Calculated properties

monoclinic ordered Mg₀.₅Zn₀.₅Ru₄ in P2/m, #10 was studied in r2SCAN meta-GGA, where its total magnetic moment per atom equals 0.00 Bohr magnetons per atom. Within r2SCAN meta-GGA, the (100) surface plane of orthorhombic tantalum(V) oxide in Pnma, #62 is found to have an ionization energy of 8.91 eV. orthorhombic ZrZnAlGe in Pmmm, #47 was studied in r2SCAN meta-GGA, where its formation enthalpy equals -0.39 eV/atom. V_Sn⁰ in monoclinic NiSnSi₂O₆ in C2/c, #15 (μ_Sn at the Sn-rich limit) was studied in r2SCAN+U, where its E_form equals 2.29 eV. trigonal Ni₁₂GaTe₂₀Cl₃ in P3̄m1, #164 was studied in r2SCAN+rVV10, where its total magnetic moment per atom equals 0.00 Bohr magnetons per atom. The (103) surface plane of tetragonal inverse spinel magnesium orthostannate was studied in r2SCAN+rVV10 (remark: may be polar), where its surface energy γ equals 1.90 J/m^2. Within r2SCAN meta-GGA, orthorhombic zinc(II) oxide in Immm, #71 is found to have a crystal density of 6.22 g/cm^3, an energy relative to the most stable decomposition products of 130 meV per atom and a cohesive energy (E_coh) of 3.66 eV/atom. Experiment gives ZnO (P63mc) a density of 5.6 g/cm³ (pigment) and a cohesive energy of 728.18 kJ/mol (enthalpy of atomisation at 298.15 K). A neutral Al vacancy in RuAlSb in Cmce (Al-rich) was studied in r2SCAN+rVV10, where its E_form equals 1.35 eV. Within HSE06 hybrid DFT, galena (lead sulphide) in Fm3̄m, #225 is found to have a computed band-gap energy of 0.80 eV. As measured, it has a band gap of 0.4 eV (galena). Within HSE06+D3, TlIn2O3(OH)3 in Pmn21 (element: H) is found to have an avg. E_bind per interstitial H atom of 0.63 eV, a relative volume change on filling with hydrogen of 22.5 % and a computed electronic band gap with the voids filled by H atoms of 3.85 eV. NaSr4GdYAl(BO3)6 in P1 was studied in r2SCAN meta-GGA, where its average volume per atom equals 11.8 Å³ per atom. orthorhombic YWO₄ in Cmmm, #65 was studied in HSE06 hybrid DFT, where its formation enthalpy equals -2.70 eV/atom. Within r2SCAN+U, triclinic NiAl₃V₄O₁₆ in P1̄, #2 is found to have a crystal density of 3.82 g/cm^3 and an energy relative to the most stable decomposition products of 47 meV per atom. The (101̄2) surface plane of hexagonal AcAl₂ in P6/mmm, #191 was studied in r2SCAN meta-GGA, where its surface energy γ equals 1.15 J/m^2. Ca3B2N4 in Pm-3m was studied in r2SCAN meta-GGA, where its total magnetic moment per atom equals 0.00 Bohr magnetons per atom. Within the study of a defect (r2SCAN+rVV10, against HSE06's band edges), N_O in orthorhombic gallium oxide bromide in Pca2₁, #29 is found to have an energy of formation of the defect with the Fermi energy at the gap centre, in the growth limit that favours it of 1.33 eV. Within r2SCAN meta-GGA, monoclinic Ni₃W₇O₂₀ in C2/m, #12 is found to have a formation enthalpy of -2.00 eV/atom. orthorhombic CaV₃O₄ in Cmmm, #65 was studied in r2SCAN+U, where its modulus of elasticity in shear equals 98 GPa and its elastic modulus (E) equals 245 GPa. Within r2SCAN meta-GGA, NbS in I41md is found to have a formation enthalpy of -1.08 eV/atom. hexagonal ScRu₃Be₂Al₆ in P6/mmm, #191 was studied in r2SCAN meta-GGA, where its formation enthalpy equals -0.54 eV/atom. Within HSE06 hybrid DFT, monoclinic Ba₁₀In₁₂OSe₉ in Cm, #8 is found to have a computed band-gap energy of 0.00 eV. Within r2SCAN meta-GGA, the (101̄7) surface plane of rhombohedral Hf₂W₃Re in R3̄m, #166 is found to have a surface energy γ of 3.42 J/m^2. triclinic LaLu₁₄AgBi₁₆O₄₈ in P1, #1 (spin polarisation off) was studied in r2SCANh, where its formation enthalpy equals -2.38 eV/atom. tetragonal Li₃CuO₂ in I4̄2d, #122 was studied in HSE06 hybrid DFT, where its computed band-gap energy equals 2.53 eV.